{"compound": "TaNiAl2", "space_group": "I4/mmm", "method": "PBE", "mean density of states in a window of roughly ±0.2 eV centred on EF [states/eV per atom]": 0.821, "mean Fermi speed [10⁵ m/s]": 2.664}
{"compound": "hexagonal LaHg2 intermetallic", "space_group": "P6/mmm, hexagonal", "system": "-1% equibiaxial strain in (0001)", "method": "r2SCAN", "theoretical bandgap [eV]": 0.0}
{"compound": "tetragonal ordered SnS0.8Te0.2", "space_group": "I4/m, tetragonal", "system": "in the Pb5S4Te lattice", "method": "PBEsol", "average nearest-neighbor distance [angstrom]": 2.752, "⟨d⟩ from the Sn site to its 6 NNs [angstrom]": 3.012}
{"compound": "TiSi", "space_group": "Cmmm", "method": "LAK", "V/N [Å³ per atom]": 15}
{"compound": "ordered MoTe1.5S0.5", "system": "nanosheet, in-plane εxx = εyy = +4.8%", "method": "r2SCAN", "remark": "doubtful", "CBM depth below vacuum [eV]": 4.3}
{"compound": "famatinite-type AsCu3Se4", "method": "PBEsol", "mean density of states in a window of roughly ±0.2 eV centred on EF [states/eV per atom]": 0.327}
{"compound": "Co3Pt2Ni3", "space_group": "P-4m2", "system": "-0.8% biaxial strain in the (001) plane", "method": "LDA", "mean density of states in a window of roughly ±0.2 eV centred on EF [states/eV per atom]": 1.323, "spin polarisation of the electronic states near the Fermi level [%]": -46.85, "max. atomic spin moment ms [μB]": 1.562, "strain energy per atom [meV per atom]": 1.291, "⟨σ∥⟩ (tension positive) [GPa]": -2.549}
{"compound": "monoclinic HfPtS2Se2", "space_group": "Pm, monoclinic", "method": "PBE+D3(BJ)", "K0 [GPa]": 42}
{"compound": "NiAsS3", "space_group": "C2/m", "method": "rev-vdW-DF2", "heat of formation [eV/atom]": -0.2}
{"compound": "hexagonal ScIn2GaO6 (scandium indium gallium oxide)", "space_group": "P-6m2, hexagonal", "system": "at p = 2 GPa", "method": "PBEsol", "theoretical smallest direct gap [eV]": 1.836}
{"compound": "β′-AgZn", "space_group": "Pm-3m", "method": "rSCAN", "mean density of states in a window of roughly ±0.2 eV centred on EF [states/eV per atom]": 0.231, "mean Fermi speed [10⁵ m/s]": 14.74}
{"compound": "EuCO3", "space_group": "R3m", "system": "at 3 GPa", "method": "PBE", "magnetic moment per atom [μB/atom]": 1.4}
{"compound": "HfZr3O8", "space_group": "P-42m", "system": "-3% biaxial strain in the (110) plane, other dimensions held", "method": "PBEsol", "effective mass of electrons [m_0]": 0.77}
{"compound": "MoWS4", "system": "sheet, +4.5% uniaxial strain in its plane, at right angles to a shortest lattice vector, other dimensions held", "method": "LAK", "E_vac − E_VBM [eV]": 5.9}
{"compound": "TiPtSi", "space_group": "Pnma", "system": "-4.5% biaxial strain in the (001) plane", "method": "PET-MAD-S 1.6 (machine-learned potential)", "remark": "without LO-TO splitting", "highest Γ-point phonon frequency [cm⁻¹]": 458}
{"compound": "NaLiBi2Hf4O12", "space_group": "Pm", "method": "MACE-MPA-0 (machine-learned potential)", "lowest zone-center optical phonon frequency (negative if imaginary) [cm⁻¹]": 39.87}
{"compound": "rhombohedral BiGaN2 (bismuth gallium nitride)", "space_group": "R-3m, rhombohedral", "method": "optB88-vdW", "mean density of states in a window of roughly ±0.2 eV centred on EF [states/eV per atom]": 0.066}
{"compound": "rhombohedral Li2TaNbO6 (lithium tantalum niobium oxide)", "space_group": "R3, rhombohedral", "system": "at p = 1.5 GPa", "method": "PBEsol", "dilatation ΔV/V [%]": -1.169}
{"compound": "SnWO5", "space_group": "Pmn21", "method": "PET-OMAD-S (machine-learned potential)", "highest Γ-point phonon frequency of the simulation cell [cm⁻¹]": 959.5}
{"compound": "orthorhombic Ge3Si2Sn", "space_group": "Imm2, orthorhombic", "system": "+1.2% equibiaxial strain in (001)", "method": "GFN1-xTB (tight binding)", "lowest zone-center optical phonon frequency (negative if imaginary) [cm⁻¹]": 53.92}
{"compound": "InBAsSb", "space_group": "Pmm2", "method": "PBE", "lowest zone-center optical phonon frequency (negative if imaginary) [cm⁻¹]": 41.43}
{"compound": "tetragonal ordered In0.5Al0.5Sb", "space_group": "P-4m2, tetragonal", "system": "applied [001]–[110] shear of +4.5%", "method": "PET-MAD-S 1.6 (machine-learned potential)", "remark": "without LO-TO splitting", "highest Γ-point phonon frequency [cm⁻¹]": 309}
{"compound": "HfPtSe10 (hafnium platinum selenide)", "system": "nanosheet, in the HfZrSe10 lattice", "method": "PBEsol", "mean density of states in a window of roughly ±0.2 eV centred on EF [states/eV per atom]": 0.659}
{"compound": "B3P2As", "space_group": "Imm2", "method": "r2SCAN", "a-axis length [angstrom]": 3.263, "unit-cell edge length b [angstrom]": 9.788, "cell parameter along the c axis [angstrom]": 4.617, "mass density [g/cc]": 3.813, "average nearest-neighbor distance [angstrom]": 1.973}